DFT results

rock salt rubidium chloride (space group Fm-3m, #225) was studied in LAK (remark: doubtful: it includes the strain energy of another functional's geometry), where its formation energy equals -2.3 eV/atom. In the lab, it shows a formation enthalpy of -433 kJ/mol (298 K).
BiGeSbTe4 (space group P2, #3) was studied in r2SCAN, where its formation energy equals -0.1 eV/atom.
HfN3Zr2 (space group I4/mmm, #139) was studied in PET-OMat-S (machine-learned potential), where its formation energy equals -1.8 eV/atom.
Within r2SCAN, Hf2O3S5Sn2 (space group Cm, #8) is found to have a formation energy of -1.6 eV/atom.